Simulation summary

formula, space group, system, method, remark, result
alpha-beryllia, -, "V_O-V_O associate, most favourable atomic arrangement for each defect charge", HSE06, not checked against measurements, trap level Et − Ev (+/0) 4.11 eV; pressure coefficient of ε(+1/0) − EV -21 meV/GPa; pressure coefficient of EC − ε(+1/0) 71 meV/GPa
γ-InSe, R3m, "B on Se's site, on the 3a site with 3 In neighbours at a mean 2.65 Å", r²SCAN+rVV10 with HSE06 band edges, -, trap level Et − Ev (0/-) 0.38 eV; trap depth Ec − Et (0/-) 0.77 eV